Simulation summary

r2SCAN meta-GGA gives rhombohedral LaBiMn₂O₆ [#146] an absolute value of the spin polarization at EF of 100 % and a magnetic energy difference ΔE = E_other − EFM (lowest-energy other order) of 66.5 meV per magnetic atom.
r2SCAN meta-GGA predicts that rhombohedral RbTa(PO₄)₂ [#148] has a crystallographic density Dx of 4.07 g/cm^3 and a cohesive energy of 5.85 eV atom⁻¹.
r2SCAN meta-GGA gives cubic LiDyRhBi [#216] (remark: 4f levels left out) a computed minimum direct energy gap of 0.28 eV.
r2SCAN+rVV10 gives Mg2NiH4 [C2/c] a formation energy per atom of -0.30 eV atom⁻¹.
r2SCAN meta-GGA predicts that tetragonal CaLa₂Bi₂Te₃ [#139] has a net spin moment of 0.00 Bohr magnetons per atom.
r2SCAN+rVV10 gives K2FeGaTe4 [I-42m] a crystallographic density Dx of 4.74 g/cm^3, a formation energy with respect to competing phases of 45 meV per atom and a cohesive energy of 3.15 eV atom⁻¹.
r2SCAN+rVV10 predicts that KCl3 [P21/c] has a volume per atom of 27.7 Å3/atom.
G0W0 with spin-orbit coupling predicts that triclinic Ta₂NbN₃S₃ [#2] has a computed E_gap of 1.50 eV.
an independent-particle absorption spectrum (r2SCAN, shifted to HSE06's gap) gives tetragonal Ba₃Ti₂O₇ [#139] a birefringence value (Δn) at λ = 589 nm of 0.043, a refractive index at 589 nm of 2.26 and a computed offset of the absorption edge above Eg of 0.09 eV.
r2SCAN meta-GGA gives tetragonal IrBe₃ [#139] a crystallographic density Dx of 9.43 g/cm^3, a cohesive energy of 5.06 eV atom⁻¹ and a DOS at the Fermi level of 0.261 per eV per atom.
r2SCAN meta-GGA predicts that tetragonal Cd₅Se₄I₂ [#115] has a hole effective mass in the heaviest direction of 2.39 m_0, a splitting between the top two valence bands at the VBM of 0.00 eV, a smallest vertical gap to the next band up among states near the conduction band edge of 1.06 eV, a minimum VB1–VB2 splitting over states near the VBM of 0.00 eV and a r2SCAN mean in-plane electron effective mass me* of 0.16 m_0.
r2SCAN meta-GGA predicts that La2InGaO6 [P21/c] has a formation energy per atom of -2.87 eV atom⁻¹.
r2SCAN, from the Fermi surface gives Hf3P [I-4] an average plasma frequency of 1.56 eV.
r2SCAN+rVV10 predicts that rhombohedral HgTaS₂ [#166] has a net spin moment of 0.00 Bohr magnetons per atom.
Experimentally, AlI3 (P21/c) has a density of 3.98 g/cm³ (288 to 298 K) and a cohesive energy of 2.46 eV per atom (heats of formation). r2SCAN+rVV10 gives monoclinic AlI₃ [#14] a crystallographic density Dx of 4.10 g/cm^3, a formation energy with respect to competing phases of -202 meV per atom and a cohesive energy of 2.74 eV atom⁻¹.
r2SCAN+rVV10 predicts that trigonal BaTlBi [#156] has a net spin moment of 0.00 Bohr magnetons per atom.